Crystal	Space group	System	Method	Remark	Result	expt.
cubic SrF2	Fm-3m	+1% biaxial strain in the (001) plane	DFT-PBE	-	hole effective mass mh* harmonically averaged over directions 2.265 m₀; energy relative to the unstrained structure 1.288 meV/atom; half-trace of the in-plane stress tensor (compression negative) 1.257 GPa	-
B2Na4O5	C2/c	-	HSE06@PBE	-	calculated band gap 5.39 eV	-
HfO8Ti2Zr	P2/m	-	DFT-PBE	-	lattice parameter a 6.019 angstrom; lattice parameter b 3.539 angstrom; lattice parameter c 6.131 angstrom; volumetric mass density 6.670 g cm⁻³; mean nearest-neighbor separation 2.111 angstrom; interaxial angle β in the conventional cell 109.8 deg	-
CoNiPtW	Pmmm	biaxially strained by -0.8% in the (001) plane	DFT-PBE	-	N(E) within ~0.2 eV of EF 1.291 states/eV per atom; average electron speed at the Fermi level 2.281 10⁵ m/s	-
As4Ga5P	R3m	-	PBE0	-	calculated direct band gap 2.303 eV	GaP0.2As0.8 (alloy, F-43m): band gap = 1.65 eV (300 K, direct, electroreflectance)
BO4Sb	I41/amd	-	DFT (LDA)	without LO-TO splitting	highest Γ-point phonon frequency 979 cm-1	-
MnSe3Sn	R3	treated as non-magnetic	DFT-PBEsol	doubtful: it includes the strain energy of another functional's geometry	ΔE vs. FM start 619.7 meV per Mn atom	-
O9SnSr3Zr2	Cmmm	P = 12 GPa	optB88-vdW	-	hole effective mass mh* harmonically averaged over directions 1.170 m₀	-
S5Se3W4	Pm	ordering with Pm symmetry, 25% of pairs unlike	PET-OMAD-S+D3(BJ) (machine-learned potential)	-	ΔHf -0.85 eV per atom	-
AuCl	-	2D sheet, -1% in-plane biaxial strain	DFT-PBE	-	conduction band minimum below the vacuum level 3.61 eV	-
HfZrBr8	P2	on the lattice of HfZrCl8	optB88-vdW	-	calculated band gap 2.32 eV	-
K2RbBiCl6	Fm-3m	-	DFT (LDA)	-	calculated direct band gap 3.764 eV	-
GePd2Si	Pmc21	-	SevenNet-0 (machine-learned potential)	-	lowest zone-center optical phonon frequency (negative if imaginary) 52.68 cm-1	-
K2TaNbO6	R3m	-	DFT-PBE	-	volume per atom 13.2 Å^3/atom	-
BiNa6Sb	P-6m2	with the lattice vectors of Na6AsBi	DFT-HSE06	-	calculated band gap 0.67 eV	-
AsB	-	2D sheet	PBEsol0	-	valence band maximum below the vacuum level 5.60 eV	-
C6HfNb3Ta2	Cm	biaxially strained by +3% in the (100) plane	PET-MAD-S 1.6 (machine-learned potential)	-	energy relative to the unstrained structure 27.11 meV/atom; half-trace of the in-plane stress tensor (compression negative) 13.21 GPa	-
GeSe4Sn3	Imma	-	DFT-r2SCAN	-	volumetric mass density 5.626 g cm⁻³; mean nearest-neighbor separation 2.689 angstrom; lattice parameter a 5.969 angstrom; lattice parameter b 5.970 angstrom; lattice parameter c 24.67 angstrom	-
1T-Se2Sn	P-3m1	strained +3.6% in shear between [1-100] and [0001]	r2SCAN+D3(BJ)	doubtful	electron effective mass m* 0.33 m₀	Se2Sn (P-3m1): electron mass = 0.4 m_e (single crystal, effective mass, n-type, uncertainty 0.2)
GeO2Sn	Cm	-	vdW-DF-cx	-	ΔHf -1.29 eV per atom	-
Mg2O6SiTi	R3	biaxially strained by -0.8% in the (10-10) plane	mBJ	-	calculated direct band gap 4.667 eV	-
Ag7KMn2O6	C2/m	-	PBE+U	-	net magnetization 0.49 μ_B/atom	-
R-Nb2O5	C2/m	-	HSE06@PBE	-	calculated band gap 4.05 eV	Nb2O5 (phase not stated): band gap = 3.4 eV (n-type)
AlFe3O6	R3	-	SevenNet-0 (machine-learned potential)	-	lowest zone-center optical phonon frequency (negative if imaginary) 156.4 cm-1	-